| crystal | method | Al-Cl bond length in the transition state (breaking bond) [angstrom] | TS imaginary mode frequency with a frozen slab (absolute value) [cm^-1] | Bader charge on the adsorbate in the transition state (net) [e] | ZPE correction to the forward barrier [eV] |
|---|---|---|---|---|---|
| Al(N(CH3)2)Cl(ad) dissociation to Al(N(CH3)2)(ad) + Cl(ad) over RuAl(110) (Al/Ru termination) | rev-vdW-DF2 | 2.54 | 50 | 0.23 | -0.01 |
| Al(CH3CH(CH2)CH3)Cl2* → Al(CH3CH(CH2)CH3)Cl* + Cl* on the Al-terminated Ni2Al3(10-11) surface | rev-vdW-DF2 | 3.43 | 58 | -1.49 | -0.02 |